First-principles data

Cd2MgTe3(130) surface (space group Imm2) by r2SCAN => surface energy σ 0.40 J/m2